* reaction 2 Ti(N(CH3)2)2Cl2(g) + 4 SiH2I2(g) → TiSi2(s) + TiCl4(g) + 2 SiI4(g) + 4 CH3NCH2(g) + 6 H2(g): RPBE//rev-vdW-DF2 (remark: this method missed its lab check, putting depositions too far uphill) ZPE-uncorrected reaction energy (electronic energies only) 5.22 eV, free energy of reaction, ΔGr, at 200 °C and a partial pressure of 1 bar for each gas 0.55 eV, free energy of reaction, ΔGr, at 300 °C and a partial pressure of 1 bar for each gas -0.25 eV, free energy of reaction, ΔGr, at 400 °C and a partial pressure of 1 bar for each gas -1.06 eV